{"compound": "rubidium strontium germanide Rb2SrGe4", "space_group": "R3m", "system": "temperature: 900, doping: 19", "method": "scattering in proportion to the density of states in r²SCAN with spin-orbit coupling", "n-type Seebeck coefficient S (10¹⁹ cm⁻³, 900 K, DOS-proportional scattering) [μV K⁻¹]": -381, "Seebeck coefficient at 900 K and a hole concentration of 10¹⁹ cm⁻³ (scattering rate proportional to the DOS) [μV K⁻¹]": 565}